At the PBE+D3(BJ) level, a sheet of Sb2S3 (space group C2/m) (3 layers) shows an electron affinity (EA) of 4.86 eV.
According to PBEsol, the (110) surface of Mn2AuAl (space group Pmmm) (4.5 Å film) has a magnetization M of 1.83 μB per atom.
According to PBE+D4, CuAgCd (space group No. 63) (remark: doubtful: it includes the strain energy of another functional's geometry) has a mixing enthalpy with respect to P63/mmc Cu2Cd and P63/mmc Ag2Cd of 30.63 meV/atom.
At the LDA level, indium-site gallium in corundum-type indium oxide (1 in 12) shows a calculated largest gap near EF of 0.811 eV and a calculated energy gap between occupied and unoccupied states of 0.811 eV. As measured, undoped In2O3 (corundum type, R-3c) has a band gap of 3.0 eV (approximate).
According to PBE+D3(BJ), the (0 1 0) AuGaO3 surface (space group No. 9) (12.5 Å film) (remark: doubtful: it includes the strain energy of another functional's geometry) has a surface energy of 0.80 J/m^2.
According to PBE0, YRh3C (space group No. 221) has a calculated energy gap between occupied and unoccupied states of 0.000 eV.
According to LDA, the (110) surface of Ta2O5 (space group Cmmm) (11.1 Å film) (remark: doubtful: it includes the strain energy of another functional's geometry) has a surface energy of 0.86 J/m^2.
At the PET-OMat-S (machine-learned potential) level, YAlGaN3 (space group No. 9) shows a Hill shear modulus of 69.20 GPa, a modulus of elasticity (Hill average) of 180.6 GPa, a highest phonon frequency at q = 0 for the cell used in the calculation of 698.7 cm-1, a mixing enthalpy with respect to Cmc21 YAl2N3 and Cmc21 YGa2N3 of -0.477 meV/atom, a Voigt-Reuss-Hill Poisson ratio ν_VRH of 0.305 and a polycrystalline longitudinal sound velocity of 7.148 km/s.
According to r²SCAN, a sheet of Bi2SSeTe (remark: doubtful) has a harmonic average of the effective mass of holes over crystal directions of 0.426 mₑ.
According to PBEsol, the (1 0 0) NiAg2Cu3 surface (space group No. 12) (4.0 Å film) has an average nearest-neighbor distance of 2.516 Å, a z_max − z_min of the slab's atomic positions of 2.908 Å and a minimum atomic pair distance r_min of 2.485 Å.
At the PBE level, oxygen-site nitrogen (4-fold site) in M'-type yttrium tantalate (1 in 16) shows a substitutional energy of 5.20 eV.
According to HSE06, a neutral P-on-As antisite in In3AlP3As (space group Pm) (32-atom cell) has a calculated largest gap near EF of 1.717 eV and a calculated energy gap between occupied and unoccupied states of 1.717 eV.
According to SevenNet-l3i5 (machine-learned potential), ordered Ta0.5Nb0.5C (space group No. 187) (remark: without LO-TO splitting) has a top zone-centre optical mode of 723 cm-1.
According to r²SCAN, oxygen-site nitrogen in reidite (zirconium silicate) (12.5% N) has a total spin magnetic moment of the cell of 1 Bohr magnetons and a maximum local spin moment of 0.543 Bohr magnetons.
At the PBE level, BaAlSi (space group No. 187) shows an electronic DOS in a window of about ±0.4 eV centered on the Fermi energy of 0.529 states/eV per atom.
At the AM05 level, Fe3NiAs8 (space group No. 10) (remark: doubtful: it includes the strain energy of another functional's geometry) shows an enthalpy of formation of -0.33 eV atom⁻¹.
At the PBE level, the (100) surface of WMo (space group Cmmm) (9.4 Å film) shows an electronic DOS in a window of about ±0.2 eV centered on the Fermi energy of 0.982 states/eV per atom.
At the PBEsol level, a (001) film of IrGe (about 9 Å thick, with Ga for the outermost Ge) shows an electronic DOS in a window of about ±0.2 eV centered on the Fermi energy of 0.503 states/eV per atom.
According to HSEsol, InScAlN3 (space group Imm2) has a calculated energy band gap of 3.08 eV.
According to PBEsol, a neutral missing nitrogen atom in TaMoN2 (space group No. 164) (36-atom cell) has an average outward relaxation of the first-neighbor shell around the defect of 0.016 Å and a displacement d_max of the most displaced host atom of 0.020 Å.
According to PBE0@PBE, a (10-10) film of GaSb (about 8 Å thick, with As for the outermost Sb) has an E_vac − E_VBM of 5.75 eV.
According to LDA, the (100) surface of SiGe (space group Pmna) (7.9 Å film, hydrogen-capped) has an E_vac − E_VBM of 4.73 eV.
At the PBEsol+D3(BJ) level, the (11-20) surface of MgZn3O4 (space group P3m1) (6.6 Å film) shows an electron affinity (EA) of 3.99 eV.
At the r²SCAN level, the (11-20) theta-tantalum nitride surface (space group No. 187) (5.9 Å film) shows an electronic DOS in a window of about ±0.2 eV centered on the Fermi energy of 0.544 states/eV per atom.
At the HSE06+D3(BJ) level, the (11-20) ordered Hg0.5Zn0.5Se0.5Te0.5 surface (space group No. 156) (6.5 Å film) shows a calculated direct gap Eg,dir of 2.142 eV.
At the PET-OMat-S (machine-learned potential) level, neutral antimony on the arsenic site (site 2 of 4) in Ga3As2Sb (space group No. 156) (36-atom cell, from the pure elements) shows a ΔEf of 0.40 eV.
According to PBEsol, the (11-20) surface of ZnSnPAs (space group R3m) (8.3 Å film) has an electron affinity (EA) of 4.60 eV.
According to PBE, CdH2 (space group No. 225) has a calculated energy band gap of 0.00 eV.
According to PET-OMAD-S (machine-learned potential), Pb6Te2SeS3 (space group No. 12) has an enthalpy of formation of -0.47 eV atom⁻¹.
According to r²SCAN, neutral silver on the copper site (next to 2 Ag, 7 Al and 3 Cu) in AgCu4Al5 (space group No. 8) (30-atom cell) has an electronic DOS in a window of about ±0.4 eV centered on the Fermi energy of 0.189 states/eV per atom.
At the PBE level, a sheet of In3Ga3S3Te2Se (remark: doubtful) shows an electron affinity (EA) of 3.59 eV.
At the PBEsol level, a sheet of vanadium(III) oxychloride (space group No. 59) (2 layers) shows an electronic DOS in a window of about ±0.2 eV centered on the Fermi energy of 0.799 states/eV per atom, a spin polarisation in the vicinity of the Fermi level of 100 % and a maximum local spin moment of 1.919 Bohr magnetons.